According to DFT (r2SCAN), (111) cleavage through a layer of substitutional Zn on Si sites in silicon (Si) (space group Fd-3m) (1.95 Zn per nm² or 1 per 4 primitive cells of the plane, neutral cell, cut between atomic planes 2.36 Å apart) has an unrelaxed E<sub>sep</sub> (opening δ = 2.2 Å) of 2.727 J/m² and an unrelaxed cleavage energy at full separation of 2.852 J/m².
According to PW6B95-D3(BJ)//ωB97X-D3(BJ), the pre-reaction complex in the gas-phase reaction of Al(CH<sub>3</sub>)<sub>3</sub> with Si(OOH)(OSiH<sub>3</sub>)<sub>3</sub> to give Al(OOSi(OSiH<sub>3</sub>)<sub>3</sub>)(CH<sub>3</sub>)<sub>2</sub> and CH<sub>4</sub> (singlet; second reactant: a molecular model of a hydroperoxide; surface modeled: silica) (remark: not checked against measurements) has an enthalpy at 298 K with respect to the infinitely separated reactants of -79.6 kJ/mol.
According to r2SCAN+rVV10, a surface Si atom (bonded to 3 N, and to S of the adsorbate; 0.1 Å below the adsorbate-free surface's top heavy atom) beside reacted H2S (split into SH (on Si) and H (on N)) on bare β-Si3N4(0001) (coverage 0.67 per nm²) (remark: the surface is metastable, as it has a lower form; other products may be lower) has a smallest bond length d(Si–N) of 1.72 Å, a largest bond length d(Si–N) of 1.80 Å and a distance from surface Si to the bonded S atom of the adsorbate of 2.10 Å.
According to r2SCAN-D4//ωB97X-D3(BJ), the gas-phase ion-pair formation e⁻ + BCl(NH2) → BCl⁺ + NH2⁻ + e⁻ (remark: not checked against measurements) has a 0 K thermochemical threshold energy of 13.34 eV.
At the rev-vdW-DF2 level, an ordered monolayer of the phosphonic acid C12H24F3O3P (R-PO(OH)2 → RPO3H* + ½ H2, R = 12,12,12-trifluorododecyl) on unmodified ruthenium (0001) (3.97 molecules per nm², 1 per cell) (remark: this kind of calculation missed its lab check; such changes were mostly too negative) shows a work function shift ΔΦ on coating of -1.51 eV.
At the r2SCAN-D4//ωB97X-D3(BJ) level, the gas-phase dissociative ionization e⁻ + Ir(acac)(C4H6) → Ir(acac)⁺ + 1,3-C4H6 + 2 e⁻ (acac: acetylacetonato, ligand: butadiene) (remark: not checked against measurements; includes a large, rough spin-orbit shift) shows a 0 K thermochemical threshold energy of 11.10 eV.
According to rev-vdW-DF2, solid In(OtBu)3(C2H7N) (C2H7N has SMILES CNC) (molecular crystal, space group P21/c, 4 formula units per primitive cell, hypothetical packing copied from the Ga analogue, an ordered model of a disordered crystal) (remark: this method missed its lab check on differences between like compounds; the real compound may be bridged, and far less volatile; this functional's sublimation energies depend on the pseudopotentials) has a sublimation energy at 0 K without ZPE of 127.5 kJ/mol, a latent heat of sublimation at 298 K, estimated by subtracting 2RT from the static energy of 122.5 kJ/mol, a negative of the intermolecular lattice energy of 148.2 kJ/mol and a negative of the intramolecular strain energy in the crystal of -20.7 kJ/mol.
According to r2SCAN-D4//ωB97X-D3(BJ), the gas-phase ion-pair formation e⁻ + SiO2 → SiO⁺ + O⁻ + e⁻ (remark: not checked against measurements) has a 0 K thermochemical threshold energy of 14.42 eV.
At the r2SCAN+rVV10 level, a freestanding (111)-oriented nonpolar Pbcn HfO<sub>2</sub> thin film with a thickness of 5 cation layers (indexed on a 4.9 × 5.7 × 5.2 Å cell, with 4 H2O taken up on each face per 48 Å² cell) (remark: not checked against measurements; some molecules are loosely bound and turn easily; sensitive to the arrangement of H) shows an average bond length of OH bonded to 2 cations on the surface with the lower vacuum level of 2.12 Å, a mean q<sub>Bader</sub> of OH bound to 2 cations (face with lower E<sub>vac</sub>) of -0.68 e, a mean Bader charge of H2O bound to no cations (at the face with the lower vacuum level) of -0.01 e, a mean bond length of H<sub>2</sub>O with 1 nearest-neighbour cation at the face of lower vacuum energy of 2.28 Å and an average Bader charge q(H<sub>2</sub>O) at sites with 1 nearest-neighbour cation on the face of lower vacuum level of 0.00 e.
At the transition-state theory on r2SCAN+rVV10 with PBEsol's prefactor level, an isolated Cu adatom at an Mn-alloyed B-type step edge on Cu(111) (Mn in alternate edge sites) (remark: this method missed its lab check on barriers; the added element's arrangement is assumed; only a scale, as the barrier is under 3 kT) shows a k<sub>terrace</sub> per path for hopping (T = 100 °C) of 1.6e+11 s⁻¹, a k<sub>terrace</sub> per path for hopping (T = 250 °C) of 3.2e+11 s⁻¹ and a k<sub>terrace</sub> per path for hopping (T = 400 °C) of 4.8e+11 s⁻¹.
At the B2GP-PLYP-D3(BJ)//ωB97X-D3(BJ) level, the gas-phase dissociative ionization e⁻ + Mo(NMe2) → Mo⁺ + NMe2 + 2 e⁻ (remark: not checked against measurements) shows a 0 K thermochemical threshold energy of 9.30 eV.
At the hybrid DFT (HSE06) level, the Σ9 (221)[1-10] symmetric tilt grain boundary in diamond-cubic Ge (remark: not checked against measurements) shows a grain boundary energy per unit area of 0.184 J/m².